Simulation summary

amorphous InGaZnO4, O atom (bonded to 2 In, 1 Ga and 1 Zn; 3.08 Å from the defect) at an O vacancy holding two H (charge +2; as one H on metal and a hydroxyl; the missing O was bonded to 3 In and 1 Zn; nearest metals In at 2.0 Å, In at 2.3 Å, In at 2.4 Å, Zn at 2.4 Å and Zn at 3.0 Å) by LAK on r2SCAN geometries (remark: such values missed their lab check; a learned potential made the glass) => quadrupole coupling C_Q of ¹⁷O -2.89 MHz